BaSn₃S₄ in Pm
functional: strained cells' levels (r²SCAN, without spin-orbit coupling)
deformation potential constant for holes: 2.6 eV

GeSi2Se6 in C2/c
functional: strained cells' levels (r²SCAN, without spin-orbit coupling)
deformation potential constant for holes: 1.4 eV

ilmenite-type CuVO₃ in R-3
functional: strained cells' levels (r²SCAN, without spin-orbit coupling)
deformation potential constant for holes: 1.9 eV

In₂GeS in I-42d
functional: strained cells' levels (r²SCAN, without spin-orbit coupling)
deformation potential constant for holes: 1.0 eV

behierite (tantalum orthoborate)
functional: strained cells' levels (r²SCAN, without spin-orbit coupling)
deformation potential constant for holes: 0.9 eV

NbI₂Cl₂ in Immm, temperature: 900, bands: hse06, carriers: holes, doping: 19
functional: strained cells' levels (r²SCAN, without spin-orbit coupling)
deformation potential constant for holes: 1.1 eV

AsS₂ in P2₁
functional: strained cells' levels (r²SCAN, without spin-orbit coupling)
deformation potential constant for holes: 1.2 eV

BaP₈ in P-1
functional: strained cells' levels (r²SCAN, without spin-orbit coupling)
deformation potential constant for holes: 0.8 eV

PbCu₂O₂ in C2/c, temperature: 900, bands: hse06, carriers: holes, doping: 19
functional: strained cells' levels (r²SCAN, without spin-orbit coupling)
deformation potential constant for holes: 1.2 eV

pyrite-type MgSe2 in Pa-3, temperature: 900, bands: hse06, carriers: holes, doping: 19
functional: strained cells' levels (r²SCAN, without spin-orbit coupling)
deformation potential constant for holes: 1.3 eV

Mg₂CdSeS₂ in Cmc2₁
functional: strained cells' levels (r²SCAN, without spin-orbit coupling)
deformation potential constant for holes: 1.6 eV

MgCdZn₂Te₄ in I-42m
functional: strained cells' levels (r²SCAN, without spin-orbit coupling)
deformation potential constant for holes: 1.3 eV